Calculated properties

| formula | case | functional | remark | absolute IR intensity A per cell (E-field perpendicular to the surface) [km/mol] |
|---|---|---|---|---|
| a-SiO2 surface at a coverage of 4.1 OH/nm² | band of the umbrella of CH3 bonded to C (mixed with the wag of CH2 bonded to C and N; one mode per cell) at the reacting site after the step O-H* + (O)2Hf(NEtMe)2* → (O)3Hf(NEtMe)* + HNEtMe (earlier: Hf(NEtMe)4 binds at O-H and loses NEtMe as HNEtMe, then the grafted group loses NEtMe as HNEtMe to another O-H), lateral cell size 1.5 nm² | PBEsol | not checked against measurements; one small patch, and a learned potential made the glass; the product may have lower forms | 12 |